CuZn2InSe4 in I-42m, (001) surface, ending in half a plane of Zn over 2 Se | DFT (r2SCAN) | tensile surface stress averaged over directions -0.1 N/m
NiAs-type CrSe(101̄0), Se-terminated, with 2 Cr beneath | DFT (r2SCAN) | tensile surface stress averaged over directions 2.1 N/m
zirconium rhodium nitride Zr₆Rh₂N in C2/m, no. 12, (001) surface plane, Zr-terminated, with Rh beneath | DFT (r2SCAN) | tensile surface stress averaged over directions 0.1 N/m
Ba-Ga-Al compound Ba₃Ga₂Al₃ in P6₃/mmc, no. 194, (0001) surface plane, terminated by half a plane of Ba, with Ga beneath | DFT (r2SCAN) | tensile surface stress averaged over directions 0.6 N/m
Y3Co2 in Pnnm, (100) surface, ending in Y over Co | DFT (r2SCAN) | tensile surface stress averaged over directions 1.1 N/m
holmium osmium silicide HoOs₂Si₂ in I4/mmm, no. 139, (101) surface plane, terminated by half a plane of Ho, with Os beneath | DFT (r2SCAN) | tensile surface stress averaged over directions 0.7 N/m
strontium iron oxide Sr₃Fe₂O₈ in C2/m, no. 12, (001) surface plane, Sr-terminated, with 2 O beneath | DFT (r2SCAN) | tensile surface stress averaged over directions 0.9 N/m
half-Heusler MgAuSn(110) in F4̄3m, no. 216, MgAuSn-terminated, with MgAuSn beneath | DFT (r2SCAN) | tensile surface stress averaged over directions 0.8 N/m
Li₂SrGeS₄(101) in I4̄2m, no. 121, terminated by half a plane of Sr, with S beneath | DFT (r2SCAN) | tensile surface stress averaged over directions 0.1 N/m
strontium lanthanum tantalum nitride SrLa₂Ta₂N₆ in I4/mmm, no. 139, (101) surface plane, TaN-terminated, with N beneath | DFT (r2SCAN) | tensile surface stress averaged over directions 2.4 N/m
barium iridium phosphide BaIr₂P₂ in I4/mmm, no. 139, (103) surface plane, Ir-terminated, with P beneath | DFT (r2SCAN) | tensile surface stress averaged over directions -0.2 N/m
AgAlTeS(010) in Cc, no. 9, Ag-terminated, with Te beneath | r2SCAN+rVV10 | tensile surface stress averaged over directions 0.7 N/m